According to r²SCAN, KBSi$_2$O$_6$ [P2$_1$2$_1$2$_1$] (+1.5% uniaxial deformation along [001]) has an energy relative to the unstrained cell of 1.263 meV/atom and a uniaxial stress, positive in tension of 2.217 GPa.
According to PBEsol, BiTaNa$_2$O$_6$ [P4/mmm] (-2% uniaxial deformation along [100]) has an energy relative to the unstrained cell of 5.756 meV/atom and a uniaxial stress, positive in tension of -7.394 GPa.
At the rigid-ion Morse (force field) level, GeSi$_3$O$_8$ [P-4] (+2.4% (001) biaxial strain, out-of-plane dimension fixed) (remark: doubtful) shows an energy relative to the unstrained cell of 16.87 meV/atom and a mean in-plane stress, positive in tension of 5.936 GPa.
According to PBEsol, orthorhombic Na4SeSO8 [F222] (uniaxial ε_[100] = -3.6%, ε_⊥ = 0) has an energy relative to the unstrained cell of 4.452 meV/atom and a uniaxial stress, positive in tension of -3.120 GPa.
According to PBE, SnGe$_2$Se$_3$ [C2/m] (+0.75% isotropic strain within the (010) plane) has an energy relative to the unstrained cell of 0.840 meV/atom and a mean in-plane stress, positive in tension of 0.714 GPa.
At the WC level, NiS [Fm-3m] (-0.5% biaxial strain in the (001) plane) (remark: doubtful: it includes the strain energy of another functional's geometry) shows an energy relative to the unstrained cell of 1.199 meV/atom.
At the r2SCAN+D3(BJ) level, zinc-blende ZnS (+3% isotropic strain within the (001) plane) shows an energy relative to the unstrained cell of 9.490 meV/atom and a mean in-plane stress, positive in tension of 2.647 GPa.
At the GFN1-xTB (tight binding) level, GeCSi$_{10}$ [Cm] (+2.25% [010]/[001] shear strain) shows an energy relative to the unstrained cell of 1.164 meV/atom and a shear stress of 0.813 GPa.